r²SCAN on r²SCAN+rVV10 geometries predicts that a surface Cl atom (bonded to Al of the adsorbate; 2.7 Å above the adsorbate-free surface's top heavy atom) beside reacted AlHMe2 (split into CH4AlCl (with Cl from the slab, on Cl) and CH3 (on Si)) on silicon (100) surface in the 2×1 reconstruction with one chlorine atom bonded to each dimer atom (coverage 0.85 per nm²) (remark: other products may be lower) has a Bader charge of Cl (ground state) of -0.82 e and a Bader charge of Cl (with the core hole, counting its charge) of 0.02 e.
r²SCAN on r²SCAN+rVV10 geometries gives a Cl atom (in ClHOTi; bonded to Ti) of the adsorbed product of the step (O)2TiCl2* + H2O → (O)2TiCl(OH)* + HCl (earlier: TiCl4 binds at O-H and loses Cl as HCl, then the grafted group loses Cl as HCl to another O-H) on hydroxyl-covered anatase TiO2(001) with a terminal OH density of 4.7 × 10¹⁴ cm⁻² (coverage 0.78 per nm²) (remark: the real surface's full reconstruction is left out; the product may have lower forms) a Bader charge of Cl (ground state) of -0.60 e, a Bader charge of Cl (with the core hole, counting its charge) of 0.10 e and an adsorbate's gain of Bader electrons with the core hole (which overstates the charge transfer) of 0.27.
r2SCAN meta-GGA gives the complex formed by a chlorine substitutional on oxygen and a zirconium vacancy defect in monoclinic zirconium(IV) oxide (space group P2_1/c, monoclinic) (charge -1, on the O site with 3 Zr at 2.05 to 2.16 Å, atom: Cl with 1 O at 1.67 Å and 2 Zr at 2.94 to 3.25 Å, part of the defect) a Bader charge of Cl (ground state) of 0.16 e.
r²SCAN on r²SCAN+rVV10 geometries predicts that a Cl atom (bonded to Ta, and to Hf of the surface; one of 2 alike) of intact adsorbed TaCl5 on clean (-111) face of HfO2 in the monoclinic phase (coverage 0.76 per nm²) has a Bader charge of Cl (ground state) of -0.63 e, a Bader charge of Cl (with the core hole, counting its charge) of 0.03 e, an adsorbate's gain of Bader electrons with the core hole (which overstates the charge transfer) of 0.18 and a range of the initial-state Cl 2p3/2 shifts over the like atoms (highest less lowest) of 0.23 eV.
r²SCAN on r²SCAN+rVV10 geometries gives a Cl atom (bonded to 3 Cu of the surface; one of 3 alike) of reacted BiCl3 (split into Bi (on Cu) and 3 × Cl (on Cu)) on clean (111) surface of copper (coverage 1.14 per nm²) (remark: other products may be lower) a Bader charge of Cl (ground state) of -0.54 e, a Bader charge of Cl (with the core hole, counting its charge) of -0.02 e and an adsorbate's gain of Bader electrons with the core hole (which overstates the charge transfer) of 0.61.
r²SCAN on r²SCAN+rVV10 geometries gives a surface Cl atom (bonded to Ga of the adsorbate; 0.6 Å below the adsorbate-free surface's top heavy atom) beside reacted GaEt3 (split into C4H10ClGa (with Cl from the slab, on Cl) and C2H5 (on Ge)) on Si0.5Ge0.5(100)-(2×1):Cl with one Cl per dimer atom (coverage 0.82 per nm²) (remark: one random arrangement of the alloy; other products may be lower) a Bader charge of Cl (ground state) of -0.67 e and a Bader charge of Cl (with the core hole, counting its charge) of 0.00 e.
r²SCAN on r²SCAN+rVV10 geometries predicts that a Cl atom (in ClH2Si; bonded to Si) of reacted SiH2Cl2 (split into ClH2Si (on N) and Cl (on Si)) on beta-Si3N4 (10-10) (clean surface) (coverage 0.76 per nm²) (remark: other products may be lower) has a Bader charge of Cl (ground state) of -0.77 e, a Bader charge of Cl (with the core hole, counting its charge) of 0.02 e and an adsorbate's gain of Bader electrons with the core hole (which overstates the charge transfer) of 0.14.
r²SCAN on r²SCAN+rVV10 geometries predicts that a Cl atom (in Cl4Si2; bonded to Si, and to La of the surface; one of 2 alike) of reacted Si2Cl6 (split into Cl4Si2 (on La and O) and 2 × Cl (on La)) on bare hexagonal La2O3(0001) (coverage 0.83 per nm²) (remark: other products may be lower) has a Bader charge of Cl (ground state) of -0.75 e and a range of the initial-state Cl 2p3/2 shifts over the like atoms (highest less lowest) of 0.09 eV.
r²SCAN on r²SCAN+rVV10 geometries gives a Cl atom (in Cl4W; bonded to W, and to Ru of the surface) of reacted WCl6 (split into Cl4W (on O and Ru) and 2 × Cl (on Ru)) on (2×2)-O/Ru(0001) (0.25 ML, hcp hollow) (coverage 0.99 per nm²) (remark: other products may be lower) a Bader charge of Cl (ground state) of -0.44 e, a Bader charge of Cl (with the core hole, counting its charge) of 0.01 e and an adsorbate's gain of Bader electrons with the core hole (which overstates the charge transfer) of 0.76.
r²SCAN on r²SCAN+rVV10 geometries predicts that a Cl atom (bonded to Al of the surface) of the adsorbed product of the step BCl3 → BCl2* + Cl* on clean α-Al2O3(0001) surface (coverage 0.73 per nm²) (remark: the product may have lower forms) has a Bader charge of Cl (ground state) of -0.84 e, a Bader charge of Cl (with the core hole, counting its charge) of 0.02 e and an adsorbate's gain of Bader electrons with the core hole (which overstates the charge transfer) of 0.14.
r²SCAN on r²SCAN+rVV10 geometries predicts that a Cl atom (bonded to Mo, and to 2 Rh of the surface; one of 2 alike) of intact adsorbed MoCl5 on clean (111) surface of rhodium (coverage 1.01 per nm²) (remark: includes a rearrangement of the slab) has a Bader charge of Cl (ground state) of -0.45 e, a Bader charge of Cl (with the core hole, counting its charge) of -0.02 e and an adsorbate's gain of Bader electrons with the core hole (which overstates the charge transfer) of 0.70.